DFT results

PBEsol gives Ca3Sn2Cu2As4 in P-3m1 a formation energy of -0.69 eV per atom.
r²SCAN predicts that Ti2Rh in I4/mmm has a formation energy of -0.68 eV per atom.
OFR2 predicts that MgIr2Sn2 in P-3m1 has a formation energy of -0.34 eV per atom.
HSE06 gives HfPdAgCd in F-43m a formation energy of -0.35 eV per atom.
PBEsol predicts that ZrV2C in Cmcm has a formation energy of -0.37 eV per atom.
PBEsol gives Si2AsN3 in P21 a formation energy of -0.19 eV per atom.
PET-OMat-S (machine-learned potential) gives Ag4Sn2S2TeSe3 in P1 a formation energy of -0.22 eV per atom.
PBEsol+D3(BJ) predicts that MgCd3Zn3Te7 in R3m (remark: doubtful: it includes the strain energy of another functional's geometry) has a formation energy of -0.20 eV per atom.